Simulation summary

HSE run on Bi3 Ga1 O6 in No. 36 finished: total magnetic moment per atom = 0.00 μB/atom
r²SCAN+U+rVV10 run on Na2 O3 S1 in No. 147 finished: G-modulus = 25 GPa, elastic modulus (E) = 64 GPa
HSE run on O2 Rb1 Tl1 in No. 166 finished: calculated bandgap = 2.04 eV
r²SCAN run on Na1 O4 Sc1 Sn1 in No. 26 finished: κL along a at 300 K (BTE, r2SCAN) = 12.20 W/m-K, phonon thermal conductivity along b at 300 K from r²SCAN Boltzmann transport calculations = 4.14 W/m-K, lattice thermal conductivity along the c axis at 300 K (BTE, r2SCAN) = 3.69 W/m-K, mean free path above which phonons carry half of the heat at 300 K (Boltzmann transport, r²SCAN) = 21.4 nm, mean κ_lat at 300 K with no phonon–isotope scattering (r2SCAN phonon BTE) = 6.73 W/m-K, four-phonon contribution to the total scattering rate of heat-carrying phonons at 300 K (BTE, r2SCAN) = 11.3 %